Calculated properties

* Cd4Zn3S4Se3 (space group R3m), neutral Zn vacancy (next to 4 S), 42-atom cell, from the pure elements: DFT (PBEsol) E_form 3.86 eV
* monoclinic In₂STe₂ (space group Cm, #8), neutral S monovacancy (VS), 35-atom supercell, elemental reference states: HSE06 hybrid DFT E_form 1.27 eV
* orthorhombic La₂TaN₃O (space group Immm, #71), neutral N monovacancy (VN) (next to 2 Ta), 35-atom supercell, elemental reference states: DFT (PBEsol) E_form 2.14 eV
* monoclinic Bi₂Sb₂SeTe₅ (space group C2/m, #12), neutral Sb-on-Te antisite defect (SbTe) (next to 3 Bi), 40-atom supercell, elemental reference states: rVV10 E_form 0.84 eV
* trigonal Sn₂GeSi (space group P3̄m1, #164), neutral Ge-on-Sn antisite defect (GeSn) (next to 1 Ge and 3 Sn), 32-atom supercell, elemental reference states: r2SCAN meta-GGA E_form -0.24 eV
* tetragonal ScHf₂NbO₈ (space group I4̄, #82), neutral Hf monovacancy (VHf) (4-fold site), 24-atom supercell, elemental reference states: r2SCAN+D3(BJ)-ATM E_form 17.06 eV
* MgZn5Se2Te4 (space group P3m1), neutral Zn vacancy (site 2 of 5), 36-atom cell, from the pure elements: DFT-LDA (remark: doubtful: it includes the strain energy of another functional's geometry) E_form 1.97 eV
* rhombohedral PdNi₃Ga₃Al (space group R3, #146), neutral Pd-on-Al antisite defect (PdAl), 32-atom supercell, elemental reference states: r2SCAN meta-GGA E_form 1.71 eV